Formula  Space group  Theory  Remark  Result
Nb$_3$VMo$_4$  Pmmm  r2SCAN  -  L* (CIELAB colour) 81; a* (CIELAB colour) -2; b* 1; chroma in the CIE L*a*b* colour space 2
BaPt$_3$Au$_2$  P6/mmm  r2SCAN  -  shear elastic modulus 54.3 GPa; Young's modulus 144 GPa; Poisson's ratio 0.33; ρ 15.2 g/cm^3; incompressibility K 137 GPa; universal elastic anisotropy index 0.07
CsTi$_3$F$_9$  C2/m  r²SCAN+U  -  magnetization M 0.31 μB/atom
NaAl(CN$_2$)$_2$  Pbcn  r2SCAN  -  mean net atomic charge of Na from Bader analysis 0.87 e; mean net atomic charge of Al from Bader analysis 2.56 e; mean net atomic charge of C from Bader analysis 1.80 e; mean net atomic charge of N from Bader analysis -1.76 e
SrCaRh4  F-43m  r2SCAN  -  mean net atomic charge of Sr from Bader analysis 1.27 e; mean net atomic charge of Ca from Bader analysis 1.35 e; mean net atomic charge of Rh from Bader analysis -0.66 e
La$_2$MnPt$_3$Ge$_4$  P$\bar{4}$m2  r2SCAN  -  average volume of lanthanum atoms by Bader partitioning 21.3 Å^3; average volume of manganese atoms by Bader partitioning 14.0 Å^3; average volume of platinum atoms by Bader partitioning 23.6 Å^3; average volume of germanium atoms by Bader partitioning 17.1 Å^3
ScMoB$_4$  P6/mmm  r2SCAN  -  atomic volume 9.2 Å³ per atom
BaCoCl₄  I4₁/amd  r²SCAN+U+rVV10  -  m$_n$* parallel to the (001) plane 21 m_0
C₇H₃BaNO₄  C2/c, No. 15  r²SCAN+SOC  -  r2SCAN E$_g$ w/ SOC 3.43 eV
ScVP  P4/nmm  r2SCAN  -  ħω_p (intraband, unscreened) 3.66 eV; smallest eigenvalue of the unscreened plasma frequency tensor 2.83 eV; lowest volume plasmon energy E$_p$ 19.02 eV; solar absorptance of an opaque sample 46 %; daylight transmission at 10 nm thickness 28 %; hyperbolic window width 0.00 eV
ScMgAu2Al2  P-3m1  r2SCAN  -  hyperbolic window width 0.00 eV; average imaginary part of the interband relative permittivity (800–2500 nm) 22
PbMgCdF$_6$  P$\bar{3}$1c  HSE06  -  calculated lowest direct bandgap 5.86 eV; calculated fundamental gap including spin–orbit effects 5.36 eV; calculated lowest direct bandgap including spin-orbit interaction 5.59 eV
cubic MnZrF$_6$  Fm$\bar{3}$m  HSE06  -  calculated lowest direct bandgap 5.94 eV
La4Pd5Pt2  P2/m  r2SCAN  -  Fermi-level DOS projected onto La 5d orbitals (per eV per La atom) 0.64; Fermi-level DOS projected onto La 4f orbitals (per eV per La atom) 0.057; Fermi-level DOS projected onto Pd 4d orbitals (per eV per Pd atom) 0.19; Fermi-level DOS projected onto Pt 5d orbitals (per eV per Pt atom) 0.18
Co$_3$InB  Pm$\bar{3}$m  r2SCAN  metallic, and in good metals electrons carry most of the heat  B/G ratio 1.88; longitudinal sound velocity v$_L$ 5.97 km/s; transverse speed of sound 3.33 km/s; mean sound speed 3.71 km/s; θ$_D$ 489 K; minimum lattice thermal conductivity 1.4 W/(m·K)
CaMg$_{14}$CoO$_{16}$  P4/mmm  r²SCAN+U  -  dE_g/dP -5.1 meV/GPa; calculated band-gap deformation potential dE_g/d ln V 0.83 eV; d(log moment)/d(log volume) 0.03; incompressibility K 162 GPa